harmonic transition-state theory on optB88-vdW//rev-vdW-DF2 predicts that the reaction Ru(cyclo[C(CHCH3)CHCHCHCH])(dmpd)* → Ru(dmpd)* + cyclo[C(CHCH3)CHCHCHCH]* on Ru(0001) (dmpd: 2,4-dimethylpentadienyl) (remark: the same calculation in rev-vdW-DF2 missed its lab check on barriers; the barrier may be far too high, as the path may not begin at the reactant's lowest pose) has a log10 k_fwd (s⁻¹) at 200 °C of 5.4, a log10 k_fwd (s⁻¹) at 300 °C of 6.8, a log10 k_fwd (s⁻¹) at 400 °C of 7.7 and a log10 of the reverse rate constant in s⁻¹ at 300 °C, per site at unit coverages of 3.0. harmonic transition-state theory on r²SCAN+rVV10//rev-vdW-DF2 gives the elementary step MoO(N(CH3)2)* → Mo(N(CH3)2)* + O* over Mo(321) (remark: the same calculation in rev-vdW-DF2 missed its lab check on barriers) a log10 k_fwd (s⁻¹) at 200 °C of 6.1, a log10 k_fwd (s⁻¹) at 300 °C of 7.3, a log10 k_fwd (s⁻¹) at 400 °C of 8.1 and a log10 of the reverse rate constant in s⁻¹ at 300 °C, per site at unit coverages of 7.1.